A (010)-oriented surface of monoclinic Cs2TlAs (space group P2_1/m, no. 11) (5.0 Å thick film) was studied in r2SCAN meta-GGA, where its electron affinity (EA) equals 0.85 eV.

The (001) surface of Nb4SnSe8 (space group F-43m) (10.5 Å film) was studied in TASK, where its electron affinity (EA) equals 4.34 eV.

Within r2SCAN meta-GGA, the (11-20) surface of MgCd2HgTe4 (space group P3m1) (11.5 Å film) is found to have an electron affinity (EA) of 3.92 eV.

An atomically thin sheet of rhombohedral Ge6SnSe8 (space group R-3, no. 148) (2-layer) was studied in DFT-LDA, where its electron affinity (EA) equals 4.92 eV.

Within r²SCAN+SOC, a (100)-oriented surface of orthorhombic FrAgS (space group Cmcm, no. 63) (10.7 Å thick film) is found to have an electron affinity (EA) of 2.16 eV.

A sheet of TiSnPtS6 (space group R3) (2 layers) was studied in DFT-LDA (remark: doubtful: the cells may differ in a second way, such as a distortion that only some of them made, so their differences needn't come from the stated change), where its electron affinity (EA) equals 5.94 eV.

Within r2SCAN meta-GGA, a (11-20)-oriented surface of rhombohedral CdInAsS (space group R3m, no. 160) (8.5 Å thick film) is found to have an electron affinity (EA) of 4.00 eV.

When SnO (P4/nmm) is measured, the electron affinity is 3.8 eV (printed film about 4 nm thick, UPS). Within rev-vdW-DF2, an atomically thin sheet of orthorhombic tin monoxide (space group Pca2_1, no. 29) (2-layer) is found to have an electron affinity (EA) of 3.12 eV.

Within HSEsol, the (110) surface of Ag2PdCoF6 (space group P-1) (9.6 Å film) is found to have an electron affinity (EA) of 5.65 eV.

Within HISS, an atomically thin sheet of rhombohedral MgBi2Te4 (space group R-3m, no. 166) (2-layer) is found to have an electron affinity (EA) of 3.90 eV.

Within HISS, the (11-20) surface of Mg2Cd3STe4 (space group R3m) (6.7 Å film) is found to have an electron affinity (EA) of 3.24 eV.

Within TASK, the (11-20) surface of InAl3BAs5 (space group R3m) (5.9 Å film) is found to have an electron affinity (EA) of 4.18 eV.

A sheet of Mo2SeTe3 (space group P2/m) (1 layer) was studied in r²SCAN+rVV10 (remark: doubtful), where its electron affinity (EA) equals 3.76 eV.

Within r2SCAN meta-GGA, the (100) surface of NaBaAgSnSe4 (space group I-4) (14.8 Å film) is found to have an electron affinity (EA) of 4.06 eV.

Within HSE06 hybrid DFT, v_H (q = 0) (6-fold site) in a sheet of LaH2Cl (72 atoms/cell) is found to have an electron affinity (EA) of 3.70 eV.

Within r2SCAN meta-GGA, a sheet of Mo2S2SeTe (remark: doubtful) is found to have an electron affinity (EA) of 3.75 eV.